Calculated properties

| formula | space group | method | remark | energy relative to the composition-weighted average of Fe₂Co₃Ni₃ and Fe₂Co₃Pd₃ in their C2/m forms [meV atom⁻¹] |
|---|---|---|---|---|
| Fe4Co6Ni5Pd | P1 | GGA-PBEsol | doubtful: the cells may differ in a second way, such as a distortion that only some of them made, so their differences needn't come from the stated change | 11.05 |